DFT results

compound  case  functional  remark  result
interstitial C at the (113) twin boundary in C54 TiSi2  one solute atom per 0.72 nm², with a the shortest axis and c the longest  r²SCAN  not checked against measurements; the fracture surfaces are metastable  Rice-Wang change in work of separation per solute atom, solute at its most stable site on either fracture surface (negative if embrittling) -0.35 eV; change in ideal work of separation per area, solute in its most stable free-surface site on either side -0.08 J/m^2; energy to transfer the solute from an interstitial site in bulk TiSi2 to its most stable site on either fracture surface -2.17 eV
Ti at the Cu/TiN coincidence phase boundary with (111) planes facing each other and N-terminated TiN  1 solute per 0.66 nm², 4:3 surface unit cell match, twist angle 30°, TiN strain -2.4% and -2.4%  r²SCAN  this method missed its lab check; an idealized interface, with no sites tried inside the TiN; the two sides sheared, so it depends on the coverage  change in Griffith work of interfacial separation per solute atom (Rice-Wang, negative if embrittling), solute on the TiN fracture surface -1.52 eV; areal change in work of separation caused by the solute (negative if embrittling), solute on the TiN fracture surface -0.37 J/m^2
interstitial C at the coincidence interface of tetragonal MoSi2(110) with N-terminated TiN(111)  1 solute per 0.71 nm², 4:9 surface unit cell match, twist angle 0.1°, TiN strain 0.9% and 0.6%  GGA-PBEsol  the same calculation in r2SCAN missed its lab check; an idealized interface, with no sites tried inside the TiN; the fracture surfaces are metastable  change in Griffith work of interfacial separation per solute atom (Rice-Wang, negative if embrittling), solute on the TiN fracture surface -0.85 eV
Co at the [1-100](11-23) STGB in hcp Ru (tilt axis [1-100], boundary plane (11-23))  one segregated atom for every 0.83 nm² of boundary  RPBE  only its sign in r2SCAN was checked against measurements  Rice-Wang embrittlement energy per solute atom, signed negative for embrittlers and positive for cohesion enhancers, solute not redistributed after cleavage -0.22 eV
H segregant at the N-terminated Mo(110)/WC-type TaN(0001) coincidence interface  1 solute per 1.05 nm², 15:14 surface unit cell match, twist angle 0.4°, TaN strain 1.4% and -0.7%  GGA-PBEsol  the same calculation in r2SCAN missed its lab check; an idealized interface, with no sites tried inside the TaN; the fracture surfaces are metastable  change in Griffith work of interfacial separation per solute atom (Rice-Wang, negative if embrittling), solute on the molybdenum fracture surface -0.56 eV
RuAl (CsCl prototype), Σ3 (112)[1-10] symmetric tilt GB, O interstitial  one segregated atom for every 0.87 nm² of boundary  GGA-PBEsol  not checked against measurements  Rice-Wang change in work of separation per solute atom, solute at its most stable site on either fracture surface (negative if embrittling) -2.04 eV
Ir(111)/Ru(0001) (coherent interface, interfacial solute: F)  one solute per 0.77 nm² of interface, lattice-matched at 1:1 surface cells with a 0° twist, mismatch strain of 0.5% and 0.5% taken up by Ru  GGA-PBEsol  the same calculation in r2SCAN missed its lab check; an idealized interface, with no sites tried inside the Ru; the conductor would break within itself first  change in Griffith work of interfacial separation per solute atom (Rice-Wang, negative if embrittling), solute on the ruthenium fracture surface -4.84 eV
S at the coincidence interface of Ir(111) with two sheets of graphene  one solute atom per 0.83 nm², matched at 13:16 surface cells, rotated by 13.9°, graphene strained by -0.5% and -0.5%  r²SCAN+rVV10  the same calculation in r2SCAN missed its lab check; an idealized interface, with no sites tried inside the graphene  change in Griffith work of interfacial separation per solute atom (Rice-Wang, negative if embrittling), solute on the iridium fracture surface -1.55 eV; change in ideal work of separation per area, solute remaining on the Ir surface -0.30 J/m^2
Si replacing Ni at the coincidence interface between NiAl(110) and Ru(0001)  one solute per 0.93 nm² of interface, lattice-matched at 8:15 surface cells with a 30° twist, mismatch strain of -0.2% and -2.2% taken up by Ru  r²SCAN  this method missed its lab check; an idealized interface, with no sites tried inside the Ru; the conductor would break within itself first  change in Griffith work of interfacial separation per solute atom (Rice-Wang, negative if embrittling), solute on the NiAl fracture surface 0.56 eV; areal change in work of separation caused by the solute (negative if embrittling), solute on the NiAl fracture surface 0.10 J/m^2
titanium impurity at the CSL Σ5 (210)[001] symmetric tilt boundary in fcc copper  one segregated atom for every 0.86 nm² of boundary  RPBE  only its sign in r2SCAN was checked against measurements  Rice-Wang change in work of separation per solute atom, solute at its most stable site on either fracture surface (negative if embrittling) 0.00 eV
Zr at the Σ11 (332)[1-10] STGB in bcc Mo  one segregated atom for every 0.93 nm² of boundary  GGA-PBEsol  only its sign in r2SCAN was checked against measurements  Rice-Wang embrittlement energy per solute atom, signed negative for embrittlers and positive for cohesion enhancers, solute not redistributed after cleavage -0.09 eV
Si segregant at the N-terminated Cu(111)/WC-type TaN(0001) coincidence interface  1 solute per 0.66 nm², 4:3 surface unit cell match, twist angle 30°, TaN strain -0.6% and -0.6%  RPBE  the same calculation in r2SCAN missed its lab check; an idealized interface, with no sites tried inside the TaN; the fracture surfaces are metastable  change in Griffith work of interfacial separation per solute atom (Rice-Wang, negative if embrittling), solute on the TaN fracture surface -0.40 eV
O at the Σ9 (114)[1-10] symmetric tilt grain boundary in fcc Rh  one solute atom per 1.23 nm²  RPBE  only its sign in r2SCAN was checked against measurements; the fracture surfaces are metastable  Rice-Wang change in work of separation per solute atom, solute at its most stable site on either fracture surface (negative if embrittling) -2.18 eV
tin at the coincidence-lattice interface between the (111) face of Cu and the (0001) face of Ti  one solute per 0.66 nm² of interface, lattice-matched at 4:3 surface cells with a 30° twist, mismatch strain of -0.6% and -0.6% taken up by Ti  GGA-PBEsol  the same calculation in r2SCAN missed its lab check; an idealized interface, with no sites tried inside the Ti; the conductor would break within itself first  change in Griffith work of interfacial separation per solute atom (Rice-Wang, negative if embrittling), solute on the copper fracture surface -1.16 eV
Cl substituting for Mo at the coincidence interface of tetragonal MoSi2(110) with bcc Ta(110)  one solute atom per 1.06 nm², matched at 3:7 surface cells, rotated by 24.7°, Ta strained by 1.4% and -3.1%  GGA-PBEsol  the same calculation in r2SCAN missed its lab check; an idealized interface, with no sites tried inside the Ta; a lower, rearranged form isn't counted; the conductor would break within itself first  change in Griffith work of interfacial separation per solute atom (Rice-Wang, negative if embrittling), solute on the MoSi2 fracture surface -3.56 eV
IrAl (CsCl prototype), Σ5 (310)[001] symmetric tilt GB, Si on Ir site  one segregated atom for every 0.85 nm² of boundary  r²SCAN  not checked against measurements  Rice-Wang change in work of separation per solute atom, solute at its most stable site on either fracture surface (negative if embrittling) -1.20 eV; change in ideal work of separation per area, solute in its most stable free-surface site on either side -0.23 J/m^2; segregation energy at the free surface for the solute in its preferred site on either fracture surface, zero at a substitutional site in bulk IrAl (negative = segregates) -3.79 eV